transition-state theory on ωB97M-V//r2SCAN+rVV10 predicts that Mo(CO)6 adsorbed on a full inhibitor layer of butylphosphonic acid (bound by BuPO3H2 + OH* → PC4H10O3* + H2O; 5.4 per nm²), less one molecule per cell, on non-crystalline Al2O3 with 7.2 surface OH groups per square nanometer (slab cell with a surface area of 1.11 nm²) (remark: not checked against measurements; one patch of a glass that a learned potential made; the reference layer relaxed to a lower form; the slab has a lower form; with estimated vibrations) has an Arrhenius Ea for molecular desorption at 250 °C of 0.60 eV, a log10 of the molecular desorption rate constant in s⁻¹ at 150 °C of 9.3, a log10 of the molecular desorption rate constant in s⁻¹ at 250 °C of 10.7 and a log10 of the molecular desorption rate constant in s⁻¹ at 350 °C of 11.6.
transition-state theory on rev-vdW-DF2//r2SCAN+rVV10 predicts that the etch step (*O)Si(OH)3 + HF(g) → *OH + SiF(OH)3(g) (HF breaking the last Si-O back bond; once the site has reacted with 2 H2O) on SiO2(101) surface in the α-cristobalite phase with a silanol number of 4.9 OH/nm² (single silanols) (1.63 nm² slab model) (remark: r2SCAN+rVV10 missed its lab check on barriers) has a log₁₀[r(1 Torr, 250 °C)/s⁻¹] for reaction from the gas phase (r per free site) of -5.3, a log₁₀[r(1 Torr, 600 °C)/s⁻¹] for reaction from the gas phase (r per free site) of -2.5, a decadic logarithm of the barrier-crossing rate constant in s⁻¹ from the adsorbed state at 25 °C of -11.2, a decadic logarithm of the barrier-crossing rate constant in s⁻¹ from the adsorbed state at 250 °C of -1.2 and a decadic logarithm of the barrier-crossing rate constant in s⁻¹ from the adsorbed state at 600 °C of 4.2.
LAK on r2SCAN geometries gives an In atom (bonded to 5 O at 2.09 to 2.17 Å) (the lower in coupling of 2 such) in In2O3 in the amorphous state (no defects, quench #3) (remark: such values missed their lab check, which had only other elements; a learned potential made the glass) a ¹¹⁵In quadrupolar coupling constant C_Q of 121 MHz.
r2SCAN+rVV10 predicts that an antipolar o-ZrO2 (201) film (Pbca, freestanding, 8 cation layers thick) (hkl relative to a 10.1 Å × 5.3 Å × 5.1 Å cell, unpassivated) (remark: not checked against measurements) has an out-of-plane distance between metal-ion layers 1 and 2, numbered from each free surface and averaged over the two of 1.703 Å, an out-of-plane distance between metal-ion layers 2 and 3, numbered from each free surface and averaged over the two of 1.777 Å, an out-of-plane distance between metal-ion layers 3 and 4, numbered from each free surface and averaged over the two of 1.793 Å and an out-of-plane distance between metal-ion layers 4 and 5, numbered from each free surface and averaged over the two of 1.765 Å.
transition-state theory on RPBE//r2SCAN+rVV10 gives the etch step *RuO2 + *O → RuO3(g) (the Ru is an adatom, and takes O from the terrace) on Ru(0001) with 1.0 O per nm² on its terrace (1.01 nm² cell) (remark: not checked against measurements; a higher saddle may lie on the way; its electronic state is in doubt; the products lie above the transition state) a log10(k [s⁻¹]) of the activated step at 25 °C of -4.9, a log10(k [s⁻¹]) of the activated step at 250 °C of 2.9 and a log10(k [s⁻¹]) of the activated step at 600 °C of 7.0.
r2SCAN-D4//PBE0-D3(BJ) predicts that the gas-phase reaction TaMe5 + H2S → TaMe4(SH) + CH4 (remark: not checked against measurements) has a molar enthalpy of reaction, Δ_rH_m, at 298 K of -129.9 kJ mol⁻¹.
transition-state theory with Eckart tunneling on r2SCAN-D4//ωB97X-D3(BJ) predicts that the gas-phase reaction HfI4 + Si(NH2)4 → Hf(NHSi(NH2)3)I3 + HI (second reactant: a molecular model of an amino group; surface modeled: silicon nitride) (remark: not checked against measurements; the pair has a much lower bound form, so the molecule may stay on the site instead; another of the model's groups binds in the highest saddle, which may lie too low; overstated, as the saddle lies below the reactants; the pair may be trapped as a complex) has a log₁₀ of the rate coefficient in cm³ molecule⁻¹ s⁻¹ at 100 °C in the high-pressure limit of -14.2, a log₁₀ of the rate coefficient in cm³ molecule⁻¹ s⁻¹ at 200 °C in the high-pressure limit of -14.4, a log₁₀ of the rate coefficient in cm³ molecule⁻¹ s⁻¹ at 300 °C in the high-pressure limit of -14.4 and a log₁₀ of the rate coefficient in cm³ molecule⁻¹ s⁻¹ at 400 °C in the high-pressure limit of -14.5.
DFT (r2SCAN) gives an O atom (neighbours Ga at 1.84 Å (which has 5 O), Ga at 2.09 Å (4 O), Ga at 2.21 Å (6 O), In at 2.27 Å (5 O); 2.27 Å from the defect) at an O vacancy (charge +1; the missing O was bonded to 3 Ga; nearest metals Ga at 1.8 Å, Ga at 2.0 Å, Ga at 2.2 Å, Ga at 3.1 Å and Zn at 3.1 Å) in amorphous In-Ga-Zn oxide (In:Ga:Zn = 1:4:1) (remark: not checked against measurements; a learned potential made the glass; it may ionize in a larger cell; this form is never the stable one in HSE06) an isotropic ¹⁷O hyperfine constant a_iso of -97.0 MHz, a ¹⁷O HFC tensor principal value of least magnitude of -85.0 MHz, a principal ¹⁷O HFCC (middle in magnitude) of -85.0 MHz and a ¹⁷O hyperfine principal value (largest in magnitude) of -120 MHz.
DFT (LDA) gives a parallel bilayer of HfSe2 on GaSe in AbbA AbC stacking (sites lettered from the bottom, anions in capitals, strained to a common lattice) (remark: not checked against measurements) an interlayer sliding energy relative to the AbbA BcA registry of 69.28 meV per unit cell, an interlayer separation measured between the facing planes of atoms of 3.642 Å and an out-of-plane potential difference (top minus bottom, in vacuum) of -177.8 mV.
r2SCAN on r2SCAN+rVV10 geometries predicts that a Si atom (in C3H9Si; bonded to 3 C, and to O of the surface) of the adsorbed product of the step O-H* + SiMe3(NMe2) → O-SiMe3* + HNMe2 on Si0.5Ge0.5(100) with every Si–Ge dimer saturated by OH (on Si) and H (on Ge), adjacent dimers in a row oppositely oriented (θ = 0.82 nm⁻²) (remark: one random arrangement of the alloy; the product may have lower forms) has a ground-state QTAIM charge of Si of 2.93 e, a final-state Bader charge of Si, including the core-hole charge of 2.23 e and an adsorbate's uptake of Bader electrons in response to core ionisation (overstates the charge transfer) of 0.25.
B2GP-PLYP-D3(BJ)//ωB97X-D3(BJ) gives gaseous ZrMeCl2 (name: dichloro(methyl)zirconium) (remark: not checked against measurements) a VIE of 7.62 eV, an adiabatic ionization energy (AIE) of 7.28 eV and a vertical first electron affinity of 1.00 eV.
ωB97M-V//r2SCAN+rVV10 gives the reaction HfCl3* + F* + SiCl4(g) → HfCl4* + SiFCl3(g) at a top Hf atom (originally bonded to 6 F) on HfF4 (amorphous) (A = 1.39 nm² per surface cell) (remark: not checked against measurements; a state may be metastable; one site of one small amorphous model) a ΔE_rxn for the ligand-uptake step of 0.26 eV.
PBEsol ΔSCF on r2SCAN+rVV10 geometries gives a Cl atom (bonded to Si of the surface; one of 2 alike) of reacted SOCl2 (split into OS (on Si) and 2 × Cl (on Si)) on p(2×2) asymmetric-dimer reconstruction of clean Si(100) (θ = 0.85 nm⁻²) (remark: not checked against measurements; other products may be lower) a Cl 2p3/2 binding energy minus that of Cl bonded to S in gaseous SOCl2 of -2.55 eV.
optB88-vdW//rev-vdW-DF2 predicts that the reaction Ti(CH3)(Cp)* → Ti(CH3)* + (Cp)* on Si-terminated C49-TiSi2(021) (axes a < c < b) (remark: the same calculation in rev-vdW-DF2 missed its lab check; a much lower path may exist; DFT didn't follow the whole path) has an ETS − EIS, with the adsorbed reactant as initial state of 1.61 eV.
DFT (r2SCAN) predicts that an O atom (bonded to 2 Ga and 1 Zn; 3.61 Å from the defect) at interstitial H (charge -1; as H on metal; nearest metals Ga at 1.5 Å, Ga at 2.0 Å, Ga at 3.2 Å, Zn at 3.3 Å and Ga at 3.6 Å) in a-Ga-Zn-O (cation ratio Ga:Zn = 5:1) (remark: not checked against measurements; a learned potential made the glass; usually not the lowest form at this charge; includes a lasting rearrangement of the glass; without the cell's charged background, about 0.2 eV higher per unit of positive charge; with the core hole its sign may differ) has an initial-state oxygen 1s core-electron binding energy minus its mean value in the film without defects of -0.42 eV and an initial-state contribution to the O 1s binding energy shift, referenced to the same atom with no defect present of 0.00 eV.
r2SCAN + harmonic transition-state theory gives one additional C atom incorporated in an amorphous Ta4N5 matrix (averaged over structural models, excluding tunneling) (remark: not checked against measurements; the glass itself settled at a site, which makes this unsure; for H in metallic glasses such barriers are mostly above the measured ones; a learned potential made the glass; may be off by several orders of magnitude) a log10 of the diffusion coefficient in m²/s at 25 °C of -64.1, a log10 of the diffusion coefficient in m²/s at 100 °C of -52.6 and a log10 of the diffusion coefficient in m²/s at 400 °C of -32.1.